| crystal | symmetry | system | method | remark | result |
|---|---|---|---|---|---|
| decomposition of adsorbed Al(N(CH3)2)I2 to adsorbed Al(N(CH3)2)I and an adsorbed iodine atom on the aluminum-terminated (110) surface of γ-TiAl | - | - | harmonic transition-state theory on optB88-vdW//rev-vdW-DF2 | the same calculation in rev-vdW-DF2 missed its lab check on barriers | log10 of the forward rate constant in s⁻¹ (200 °C) 11.9; log10 of the forward rate constant in s⁻¹ (300 °C) 12.0; log10 of the forward rate constant in s⁻¹ (400 °C) 12.1; log10 of the backward rate constant in s⁻¹ (300 °C, per site at unit coverages) 11.5; log10 of the reaction probability per collision from the gas (300 °C) 0.0 |
| amorphous HfO2 with 6.7 OH per nm² | - | C atom (bonded to 3 H and Si; one of 3 alike) of intact adsorbed SiMe3Cl, coverage 0.84 per nm² | r2SCAN ΔSCF on r2SCAN+rVV10 geometries | not checked against measurements; one small patch, and a learned potential made the glass | core-level C 1s binding-energy shift (relative to C bonded to 3 H and Si in gaseous SiMe3Cl) -0.95 eV; initial-state part of the C 1s shift (relative to C bonded to 3 H and Si in gaseous SiMe3Cl) 0.09 eV; final-state (screening) part of the C 1s shift (relative to C bonded to 3 H and Si in gaseous SiMe3Cl) -1.04 eV |
| β-Si3N4 (0001) facet functionalized with NH2 at 6.0/nm² and NH at 6.0/nm² | - | surface Si atom (bonded to 4 N; 1.4 Å below the surface's top heavy atom; one of 9 alike) | r2SCAN+rVV10 | - | shortest bond length Si-N 1.71 Å; longest bond length Si-N 1.73 Å |
| the reaction CH2N* → HCN* + H* on Mo(111) | - | - | RPBE//rev-vdW-DF2 | not checked against measurements | reaction energy (each species adsorbed separately) -0.31 eV |
| gaseous SiCl4(SMe2) | - | - | PBE0-D3(BJ) | - | dipole moment 1.57 D; HOMO energy -6.35 eV; calculated HOMO-LUMO gap 5.54 eV; zero-point energy 219.8 kJ/mol; standard entropy at 298 K 491 J/(mol K); harmonic wavenumber of the strongest infrared band 604 cm-1 |
| the aqueous cleavage of the Si-N bond of Si(NH2)3-NH2 (a cluster model of silicon nitride) by HO2⁻ (keeping its O-O bond) | - | 3 further explicit waters, etchant at 1 mol/L, associative path | PBE0-D3(BJ)/SMD//B3LYP-D4 | this method missed its lab check | Gibbs energy of the reactant complex relative to the separated reactants (25 °C) 10.0 kJ/mol; Gibbs energy of the first transition state relative to the separated reactants (Si-O forms, 25 °C) 48.8 kJ/mol; Gibbs energy of the first intermediate relative to the separated reactants (adduct, 25 °C) 33.9 kJ/mol; Gibbs energy of the second intermediate relative to the separated reactants (adduct, 25 °C) 11.6 kJ/mol; Gibbs energy of the third intermediate relative to the separated reactants (adduct, 25 °C) 15.8 kJ/mol; Gibbs energy of the third transition state relative to the separated reactants (Si-N breaks, 25 °C) 21.6 kJ/mol |
| reaction NiCp(NO)* → Ni(NO)* + (Cp)* on Al/Ni-terminated NiAl(110) | - | - | harmonic transition-state theory on optB88-vdW//rev-vdW-DF2 | the same calculation in rev-vdW-DF2 missed its lab check on barriers | log10 of the forward rate constant in s⁻¹ (200 °C) -3.9; log10 of the forward rate constant in s⁻¹ (300 °C) -1.0; log10 of the forward rate constant in s⁻¹ (400 °C) 1.1; log10 of the backward rate constant in s⁻¹ (300 °C, per site at unit coverages) 9.2; log10 of the reaction probability per collision from the gas (300 °C) -0.1 |
| corundum-type Ga2O3 | - | nitrogen interstitial, chemical potentials referenced to the elemental phases | rev-vdW-DF2 with HSE06 band edges | a lower state may be missing; an unsure finite-size correction; not checked against measurements | formation energy with Fermi level in mid gap 5.64 eV; most stable charge with Fermi level in mid gap 3 e |
| amorphous InGaZnO4 of low density (5.53 g/cm³) | - | O atom (bonded to 2 In, 1 Ga and 1 Zn; 3.90 Å from the defect) at an O vacancy (charge +2; the missing O was bonded to 2 Ga and 1 Zn; nearest metals Ga at 1.8 Å, Zn at 2.0 Å, Ga at 2.1 Å, Ga at 3.3 Å and Ga at 3.7 Å) | DFT-r2SCAN | such values missed their lab check; a learned potential made the glass | quadrupole coupling C_Q of ¹⁷O 2.02 MHz; field-gradient asymmetry η 0.54 |
| the first intermediate in the aqueous cleavage of the Ge-H bond of Ge(GeH3)(OH)2-H (a cluster model of germanium) by F⁻ | - | 3 further explicit waters, etchant at 1 mol/L, associative path; at this point: adduct | B3LYP-D4/C-PCM | - | Ge-H distance (bond to the leaving group) 1.540 Å; Ge-F distance (new bond) 2.114 Å; angle between the new bond and the bond to the leaving group 85 degrees |
| GaN | - | - | DFT-HSE06 | - | on-site force constant of N (softest direction) 19.4 eV/Å²; on-site force constant of N (intermediate direction) 19.7 eV/Å²; on-site force constant of N (stiffest direction) 19.7 eV/Å² |
| a 4-atom Ag cluster on bare β-Mo2N(001) | - | lowest form found, unreacted with the surface | r2SCAN+rVV10 | this method missed its lab check; the slab's magnetism may be an artefact | binding energy per atom against isolated adatoms (positive if bound) 0.11 eV; energy to detach one atom as an isolated adatom 0.50 eV; energy per atom relative to the bulk metal 0.24 eV; binding energy per atom against free atoms (positive if bound) 2.94 eV |
| the reaction Ru(EtCp)2* + O* → Ru(cyclo[C(CHCH3)CHCHCHCH])(EtCp)* + OH* on Ru(0001) precovered with 5.0 O per nm² | - | 1.59 nm² cell | harmonic transition-state theory on r2SCAN+rVV10//rev-vdW-DF2 | the same calculation in rev-vdW-DF2 missed its lab check on clean surfaces' barriers; no saddle, and the path may rise further; may be too fast, as any rise to the separated fragments isn't counted | log10 of the forward rate constant in s⁻¹ (200 °C, per site at unit coverages) -1.8; log10 of the forward rate constant in s⁻¹ (300 °C, per site at unit coverages) 0.8; log10 of the forward rate constant in s⁻¹ (400 °C, per site at unit coverages) 2.6 |
| neutral As atom interacting with a neutral Ru atom in vacuum | - | zero of energy at infinitely separated atoms, lowest electronic state obtained | scalar-relativistic CCSD(T) | not checked against measurements | interaction energy (0.45 Å apart) 3062.5 eV; interaction energy (0.5 Å apart) 2196.5 eV; interaction energy (0.6 Å apart) 1160.1 eV; interaction energy (0.7 Å apart) 666.9 eV; interaction energy (0.8 Å apart) 408.4 eV; interaction energy (0.9 Å apart) 257.2 eV |
| Ruddlesden-Popper Sr3Ti2O7 with 2 Ti replaced by Hf per 2 formula units | - | lowest arrangement found, stress-free, space group Cc, the ideal Ruddlesden-Popper cell's axes a ≤ b | DFT-PBEsol | not checked against measurements; includes local shifts around the defects | mean polar displacement of Ti along a 0.085 Å; mean polar displacement of Ti along b 0.085 Å; mean polar displacement of Ti along c 0.061 Å |
| clean (-111) surface of monoclinic ZrO2 | - | ordered monolayer of the phosphonic acid C18H39O3P (R-PO(OH)2 → RPO3H* + H*, R = octadecyl, H* on a surface anion), molecular coverage 2.25 nm⁻², 1 per periodic cell | rev-vdW-DF2 | this kind of calculation missed its lab check; such tilts were far too large; protons moved, so the layer isn't quite the equation's product | tilt of the tails from the surface normal 67 degrees |
| amorphous InGaZnO_x (In/Ga/Zn molar ratio 1/1/2) | - | Zn atom (bonded to 4 O; 3.22 Å from the defect) at an O vacancy holding two H (charge +2; as one H on metal and a hydroxyl; the missing O was bonded to 1 In and 3 Zn; nearest metals Zn at 2.0 Å, Zn at 2.0 Å, In at 2.1 Å, Zn at 2.4 Å and Zn at 3.6 Å) | DFT-r2SCAN | not checked against measurements; a learned potential made the glass; without the cell's charged background, about 0.2 eV higher per unit of positive charge; with the core hole its sign may differ | initial-state Zn 1s binding-energy shift (relative to its element's mean in the defect-free film) 0.05 eV; initial-state Zn 1s binding-energy shift (relative to the same atom without the defect) 0.25 eV |
| beta-YAl3 | R-3m | - | DFT-r2SCAN | - | lattice constant a (hexagonal axes) 6.200 Å; lattice constant c (hexagonal axes) 20.994 Å |
| bare TiSi2 (001) substrate (C54 phase) | - | Cl atom (bonded to Si, and to Ti of the surface; Cl-Si 2.17 Å, Cl-surface Ti 2.64 Å) of intact adsorbed Si2Cl6, at a coverage of 0.64/nm² | PBEsol ΔSCF on r2SCAN+rVV10 geometries | not checked against measurements; the thin slab distorts; the surface is metastable, as it has a lower form; partly dissociated, with a bond stretched by over 18%; at best metastable, as a reacted form is lower; a bond of the surface opens | core-level Cl 2p3/2 binding-energy shift (relative to Cl bonded to Si in gaseous Si2Cl6, after adding the adsorbate-free surface's work function) -2.70 eV |
| gas-phase reaction HfCp2H2 → HfCp2H + H | - | - | a collision-limit estimate on CCSD(T)//PBE0-D3(BJ) | not checked against measurements | log10 of an upper bound on the high-pressure rate constant in s⁻¹ (200 °C) -17.5; log10 of an upper bound on the high-pressure rate constant in s⁻¹ (300 °C) -11.6; log10 of an upper bound on the high-pressure rate constant in s⁻¹ (400 °C) -7.4 |
| one H atom interacting with a free-standing 1H-WS2 monolayer containing one V_S on its top face | - | - | transition-state theory on HSE06-D3(BJ) on r2SCAN+rVV10 geometries | not checked against measurements; rough, by a factor of ten or more; no tunnelling | log10 of the rate of crossing the barrier through the sheet in s⁻¹ (from where it lands from above, 25 °C) -27.7; log10 of the rate of crossing the barrier through the sheet in s⁻¹ (from where it lands from above, 400 °C) -5.1 |
| gaseous aluminium monochloride (AlCl) | - | Cl atom (bonded to Al), isolated molecule | r2SCAN+rVV10 | - | bond length Cl-Al 2.14 Å |
| pristine α-Al2O3(0001) | - | surface O atom (bonded to 3 Al, and to Hf of the adsorbate; 0.1 Å below the adsorbate-free surface's top heavy atom; one of 3 alike) beside intact adsorbed HfCl4, at a coverage of 0.73/nm² | PBEsol ΔSCF on r2SCAN+rVV10 geometries | its lab check passed, but had no case like this; at best metastable, as a reacted form is lower | core-level O 1s binding energy (from the vacuum level of the adsorbate-free surface, calibrated to one measured line) 536.54 eV; core-level O 1s binding-energy shift (relative to the substrate's own line) 1.08 eV |
| a-SiO2 surface with OH coverage of 4.1 nm⁻² | - | etch step (*O)Si(OH)3 + H2O(g) → *OH + Si(OH)4(g) (H2O breaking the last Si-O back bond; once the site has reacted with 2 H2O), initial coordination shell of the reacting Si: 4 O at 1.62, 1.63, 1.63 and 1.63 Å, scissile bond 1.63 Å, supercell area 1.45 nm² | transition-state theory on HSE06-D3(BJ)//r2SCAN+rVV10 with a CCSD(T) cluster correction | r2SCAN+rVV10 missed its lab check on barriers; a higher saddle may lie on the way; one patch of a glass that a learned potential made; one site of one small amorphous model; the surface is metastable, as it has a lower form | log10 of the rate of crossing the barrier in s⁻¹ (from the gas at 1 Torr, per free site, 25 °C) -18.1; log10 of the rate of crossing the barrier in s⁻¹ (from the gas at 1 Torr, per free site, 250 °C) -9.7; log10 of the rate of crossing the barrier in s⁻¹ (from the gas at 1 Torr, per free site, 600 °C) -5.2; log10 of the rate constant of crossing the barrier in s⁻¹ (from the adsorbed state, 25 °C) -16.9; log10 of the rate constant of crossing the barrier in s⁻¹ (from the adsorbed state, 250 °C) -4.6; log10 of the rate constant of crossing the barrier in s⁻¹ (from the adsorbed state, 600 °C) 1.9 |